Simulation summary

Task: estimate the r²SCANh result for NaCaHf<sub>2</sub>Ta<sub>4</sub>O<sub>12</sub> in No. 47.
Answer: calculated smallest valence-to-conduction band separation at the same k-point 1.36 eV, mass density 9.09 g/cc and energy above the convex hull of competing phases 11 meV per atom

Task: estimate the r2SCAN meta-GGA result for BaFe<sub>2</sub>GeSe<sub>6</sub> in No. 90.
Answer: calculated smallest valence-to-conduction band separation at the same k-point 1.12 eV

Task: estimate the HSE06 hybrid DFT result for InCmO<sub>3</sub> in No. 161.
Answer: calculated smallest valence-to-conduction band separation at the same k-point 3.68 eV and calculated fundamental gap including spin–orbit effects 3.01 eV

Q: What does HSE06 hybrid DFT give for Ba<sub>2</sub>TiO<sub>4</sub> in No. 139?
A: The calculated smallest valence-to-conduction band separation at the same k-point is 3.47 eV and the calculated fundamental gap including spin–orbit effects is 3.28 eV.

Q: What does HSE06 hybrid DFT give for ordered AlTa<sub>0.25</sub>Nb<sub>0.75</sub>O<sub>4</sub> in No. 3?
A: The calculated smallest valence-to-conduction band separation at the same k-point is 4.44 eV.

Q: What does HSE06 hybrid DFT give for Ba2Tc3O8 in Cmmm?
A: The calculated smallest valence-to-conduction band separation at the same k-point is 2.14 eV, the mass density is 7.10 g/cc and the energy above the convex hull of competing phases is 66 meV per atom.

Task: estimate the r²SCAN+rVV10 result for PdGaS<sub>3</sub> in No. 62.
Answer: calculated smallest valence-to-conduction band separation at the same k-point 0.92 eV

Q: What does r2SCAN meta-GGA give for AgInTe<sub>2</sub> in No. 115?
A: The calculated smallest valence-to-conduction band separation at the same k-point is 0.25 eV.
Experiment gives AgInTe2 (I-42d) a smallest direct gap of 1.12 eV (300 K, absorption).